Calculated properties

r2SCAN-D4//PBE0-D3(BJ) run on gas-phase reaction Ti(NiPr2)(OMe)3 → TiH(OMe)3 + iPrN=CMe2 (remark: not checked against measurements) finished: ΔH_rxn at 298 K = 167.8 kJ mol⁻¹
r2SCAN on HSE06 geometries run on wurtzite AlN in P63mc, P on N's site, charge +1, spin 1/2, about C3v symmetry, nucleus: N with 4 Al at 1.85 to 1.91 Å, 3.11 Å from the atom with the most spin, mean of 3 alike (remark: in a test radical the isotropic part was over 25% off the all-electron value) finished: a_iso(¹⁴N) = 8.22 MHz, ¹⁴N dipolar HFCC A_dip (A∥ = A_iso + 2A_dip) = 3.81 MHz
scalar-relativistic CCSD(T) run on niobium–iridium neutral-atom pair in isolation, lowest electronic state found, relative to the separate atoms (remark: not checked against measurements) finished: interaction potential at an internuclear distance of 1 Å = 229.5 eV
r2SCAN+rVV10 run on HfO2(-111) (monoclinic phase, bare surface), top Hf atom (originally bonded to 6 O) carrying 4 SCH3 (the surface has 4 H on its O atoms), 1.31 nm² cell (remark: a state may be metastable) finished: net Bader charge on the Hf atom = 2.41 e, total ligand charge from Bader analysis = -2.39 e, displacement of the Hf atom away from the surface = 2.23 angstrom, bond length from the Hf atom to its nearest bonded surface atom = 2.01 angstrom, number of remaining Hf–surface bonds = 2
r²SCAN run on a-In–Ga–Zn–O with cation ratio In:Ga:Zn = 2:1:1, In atom (bonded to 5 O; 3.98 Å from the defect) at an O vacancy holding one H (charge +1; as H on metal; the missing O was bonded to 3 In and 1 Zn; nearest metals Zn at 1.9 Å, In at 2.1 Å, In at 2.5 Å, In at 2.6 Å and Zn at 3.5 Å) (remark: such values missed their lab check, which had only other elements; a learned potential made the glass) finished: nuclear quadrupole interaction constant C_Q(¹¹⁵In) = -168 MHz, quadrupolar asymmetry parameter ηQ = 0.60
PBEsol run on titanium in P6_3/mmc, randomly placed P atoms on Ti sites, 6.2 per 100 lattice sites (remark: many defects may have changed form on relaxing; a cell changed shape, which a film might not allow) finished: minimum interatomic distance r_min for P-P pairs = 3.06 angstrom, d_min(P–Ti) = 2.49 angstrom, minimum interatomic distance r_min for Ti-Ti pairs = 2.51 angstrom
r2SCAN+rVV10 run on BMe3 adsorbed on α-cristobalite SiO2(101) with 4.9 single silanols per nm², coverage 0.61 per nm², intact finished: net atoms-in-molecules (Bader) charge on the adsorbate = 0.00 e, vacuum level shift upon adsorption = -0.10 eV
harmonic transition-state theory on r2SCAN+rVV10//rev-vdW-DF2 run on surface reaction H2O_ads + I_ads → HI_ads + OH_ads on Si-terminated Mo3Si(110) (remark: the same calculation in rev-vdW-DF2 missed its lab check on barriers) finished: log10 of the forward rate coefficient in s⁻¹ per surface site at 200 °C, for unit coverages of the reactants = 4.7, log10 of the forward rate coefficient in s⁻¹ per surface site at 300 °C, for unit coverages of the reactants = 6.0, log10 of the forward rate coefficient in s⁻¹ per surface site at 400 °C, for unit coverages of the reactants = 6.9, lg(k_rev/s⁻¹) at 300 °C, site-normalised, unit coverages = 11.2
PBE0-D3(BJ)//ωB97X-D3(BJ) run on reaction PtBr(g) + e⁻ → Pt⁺(g) + Br⁻(g) + e⁻ (remark: not checked against measurements) finished: thermodynamic threshold (T = 0 K) = 8.66 eV
RPBE ΔSCF on r2SCAN+rVV10 geometries run on (111)-oriented CoSi2 with a bare surface ending in the atomic planes Si, Co, Si, O atom (in CO; bonded to C) of reacted Co(CO)3(NO) (split into C2CoNO3 (on Co and Si) and CO (on Co)), coverage 0.91 per nm² (remark: its lab check passed, but had no case like this; other products may be lower) finished: O 1s core-electron binding energy (CEBE) from EF on a scale anchored to one measured line = 531.93 eV
one-shot HSE06 on r2SCAN+rVV10 orbitals and geometries run on free-standing (110)-cut membrane of rutile-structured GeO2 (P42/mnm) comprising 3 cationic layers, bare (remark: this method missed its lab check; the k-mesh can miss a band edge) finished: bulk-referenced ionization potential (average of the two surfaces) = 9.39 eV
CCSD(T)//ωB97X-D3(BJ) run on Br atom elimination from IrCl3Br upon gas-phase electron capture to leave the IrCl3⁻ anion (remark: not checked against measurements; includes a large, rough spin-orbit shift; a ground state's spin is unsure) finished: thermodynamic threshold (T = 0 K) = -1.78 eV
optB88-vdW//rev-vdW-DF2 run on H adatom on Si-terminated tetragonal MoSi2(112) at an initial Cl coverage of 3.2 nm⁻², 1.24 nm² cell (remark: the same calculation in rev-vdW-DF2 missed its lab check on clean surfaces) finished: E_form (ref. H2(g)) = -0.30 eV, ΔE_ads relative to the clean surface (positive = weaker adsorption) = 0.24 eV
LC-ωPBE-D3(BJ)/SMD//B3LYP-D4 with no outer waters and a literature proton hydration energy run on the aqueous half-reaction [MoOCl2(H2O)3] + e⁻ ⇌ [MoCl2(OH)2(H2O)2]⁻ (remark: the same calculation in ωB97M-V/SMD missed its lab check; the method's mean absolute error on like measurements is 0.44 V) finished: E⁰ vs. standard hydrogen electrode = -0.28 V
optB88-vdW//rev-vdW-DF2 run on SiH3Cl* on Si-terminated TiSi2(021) (C49 phase, cell with a < c < b) (remark: the same calculation in rev-vdW-DF2 missed its lab check) finished: adsorption energy E_ads (negative = bound) = -0.39 eV, ΔE_form with SiH4, HCl and H2 gases as the energy reference = -1.18 eV
r2SCAN+rVV10 run on stepped Si(001)-(2×1) (rebonded SB steps, otherwise clean), reaction H* + H* → H2(g) (recombinative desorption) at the two atoms of the upper terrace's last dimer (Si-H and Ge-H), 4.73 nm² cell (remark: not checked against measurements; other bonds change too; the steps were kept buckled, though a level form with spins is lower in some methods) finished: net reaction energy to the desorbed, separated products = 1.57 eV
RPBE//r2SCAN+rVV10 run on hydroxylated α-Al2O3(0001), with 15.3 bridging OH per nm², reaction O-H* + (O)2AlEt* → (O)3Al* + C2H6 (later ligand exchange; following O-H* + AlEt3 → O-AlEt2* + C2H6 and then O-H* + O-AlEt2* → (O)2AlEt* + C2H6; the grafted Al is bonded to one Al, two O and one OH of the surface), 1.37 nm² cell (remark: r2SCAN+rVV10 missed its lab check on barriers) finished: activation energy = 2.16 eV
HSE06 run on 2H-MoS2 in P63/mmc, interstitial N, with the pure elements as reservoirs (remark: a lower state may be missing; not checked against measurements) finished: defect formation enthalpy with the Fermi energy at midgap = 3.10 eV, defect charge state q (EF at midgap) = -1 e, E_f(q = 0, EF = E_VBM) = 3.14 eV, E_f(q = -1, EF = E_VBM) = 3.83 eV
r2SCAN ΔSCF on r2SCAN+rVV10 geometries run on clean InP(110) slab, surface In atom (bonded to 3 P, and to O of the adsorbate; 2.3 Å below the adsorbate-free surface's top heavy atom; one of 2 alike) beside reacted O3 (split into 3 × O (on In and P)), coverage 0.68 per nm² (remark: its lab check passed, but had no case like this; its calibration, in a metal, may not carry over; other products may be lower) finished: BE(In 3d5/2) relative to E_vac of the surface prior to adsorption (single-line experimental calibration) = 449.27 eV
r²SCAN run on the Σ13 (431)[-111] symmetric tilt grain boundary in fcc Ir finished: minimum Ir–Ir separation = 2.46 angstrom
r2SCAN-D4//PBE0-D3(BJ) run on gas-phase reaction Ru(acac)3 + H2O → Ru(OH)(acac)2 + Hacac, acac: acetylacetonato (remark: not checked against measurements; the saddle lies below the separated products; the barrier from the reactants' complex may be much higher) finished: single-step enthalpy of the transition state relative to separated reactants at 298 K = 88.3 kJ mol⁻¹
rev-vdW-DF2 run on Mo(NH2)(HF)F2 on Mo/N-terminated β-Mo2N(001) (remark: some starts fell apart, so it may be short-lived) finished: net QTAIM charge on the adsorbate = -0.89 e, ΔΦ_ads at an area of 1.08 nm² per adsorbate = -0.16 eV, highest unscaled harmonic adsorbate frequency ω_max = 3446 cm^-1
rev-vdW-DF2//r2SCAN+rVV10 run on Ru(0001) + (2×2)-O_hcp at θ = 1/4, reaction Ru(tmm)(CO)3 → Ru(tmm)(CO)2* + CO* (Ru(tmm)(CO)3 = tricarbonyl(trimethylenemethane)ruthenium), 1.01 nm² cell (remark: r2SCAN+rVV10 missed its lab check on barriers) finished: reaction barrier from the adsorbed state = 0.42 eV, ΔE‡ relative to the separated reactants = -2.37 eV
ωB97M-V//r2SCAN+rVV10 run on β-Si3N4(0001) with 6.0 NH2 and 6.0 NH per nm², etch step (*N)2Si(OH)2 + HCOOH(g) → (*N)Si(OCHO)(OH)2 + *NH (HCOOH breaking the Si-N back bond; once the site has reacted with 1 H2O; the site also has a dative bond to *NH2), 1.50 nm² cell (remark: not checked against measurements; other bonds change too) finished: reaction energy from the separated reactants to the product, at the best site found = -1.52 eV
CCSD(T)//ωB97X-D3(BJ) run on the gas-phase dissociation OsH4 → OsH3 + H (remark: not checked against measurements) finished: BDE at 0 K = 2.98 eV
transition-state theory on ωB97M-V//PBE0-D3(BJ) run on the gas-phase reaction SnMe3(vinyl) → SnHMe3 + C2H2 (remark: not checked against measurements) finished: decadic logarithm of k∞ in s⁻¹ at a temperature of 200 °C = -23.4, decadic logarithm of k∞ in s⁻¹ at a temperature of 300 °C = -17.0, decadic logarithm of k∞ in s⁻¹ at a temperature of 400 °C = -12.4
PBEsol on r2SCAN geometries run on a-HfO2 between two W(110) contacts (6.2 extra O/nm²), model's 3 Hf atoms bonded to eight O in the amorphous HfO2 in a stack (remark: atoms' shifts narrowly missed their lab check; one small model of the interface; the stack has a lower, rebuilt form; the shift's zero is unsure by a few tenths of an eV; the frozen core made Hf's shifts 21% too large in test molecules) finished: average initial-state Hf 4f chemical shift referenced to the mean peak position in amorphous HfO2 between 3 and 5.5 Å from the metal = 0.26 eV, lowest Hf 4f binding energy shift without final-state screening, with zero at the mean line in amorphous HfO2 at a distance of 3 to 5.5 Å from the metal = 0.20 eV, Hf 4f ΔBE (initial state, max) vs. the a-HfO2 average at 3–5.5 Å from the metal = 0.33 eV
r²SCAN run on a-In–Ga–Zn–O with cation ratio In:Ga:Zn = 2:2:1, O atom (of a hydroxyl; neighbours Zn at 1.99 Å (which has 4 O), In at 2.15 Å (6 O); H at 0.986 Å; 0.99 Å from the defect) at interstitial H (charge +1; as a hydroxyl; nearest metals Zn at 2.3 Å, Zn at 2.5 Å, In at 2.7 Å, Ga at 2.9 Å and Ga at 3.0 Å) (remark: not checked against measurements; a learned potential made the glass; includes a lasting rearrangement of the glass; without the cell's charged background, about 0.2 eV higher per unit of positive charge; with the core hole its sign may differ) finished: initial-state O 1s binding energy relative to the average for oxygen in the defect-free film = 0.06 eV, initial-state oxygen 1s core-electron binding energy minus that of the same atom without the defect = 0.23 eV
r²SCAN run on gallium nitride, N(i) defect, charge +2, C1 but nearly Cs symmetry finished: d(N–N) at the defect = 1.190 angstrom, net μ_spin = 1 μ_B
LDA on PBEsol geometries run on hafnium nitride in Fm-3m, randomly placed Cl atoms on N sites, 2.9 per 100 lattice sites, or 6% of the N sites finished: density of states at the Fermi level = 0.32 states/(eV atom)
r²SCAN run on amorphous InGaZnO4 (cooled at 270 K/ps), O atom (bonded to 1 In, 1 Ga and 2 Zn; 2.74 Å from the defect) at an O vacancy (charge 0; the missing O was bonded to 1 Ga and 2 Zn; nearest metals Ga at 1.5 Å, Zn at 1.7 Å, Zn at 1.9 Å, Ga at 2.7 Å and Ga at 2.7 Å) (remark: not checked against measurements; a learned potential made the glass; includes a lasting rearrangement of the glass; with the core hole its sign may differ) finished: initial-state O 1s binding energy relative to the average for oxygen in the defect-free film = 0.18 eV, initial-state oxygen 1s core-electron binding energy minus that of the same atom without the defect = 0.07 eV
r²SCAN run on a-In–Ga–Zn–O with cation ratio In:Ga:Zn = 10:1:1, In atom (bonded to 5 O; 3.43 Å from the defect) at interstitial H (charge +1; as a hydroxyl; nearest metals In at 2.6 Å, In at 2.7 Å, In at 2.8 Å, Ga at 3.0 Å and In at 3.2 Å) (remark: such values missed their lab check, which had only other elements; a learned potential made the glass; the sign means little, as η is near 1) finished: nuclear quadrupole interaction constant C_Q(¹¹⁵In) = -190 MHz, quadrupolar asymmetry parameter ηQ = 0.97